Simulation summary

crystal	space group	case	method	bulk modulus [GPa]
CoCuAs	F-43m	-	PET-OMat-S (machine-learned potential)	118
Mg₂Fe₃Ge	R-3m	-	PET-OMat-S (machine-learned potential)	97
AgCo2Sn4	R-3m	-	PET-OMat-S (machine-learned potential)	81
KNa₂AsO₄	I222	in the KAg₂AsO₄ lattice	GGA-PBEsol	41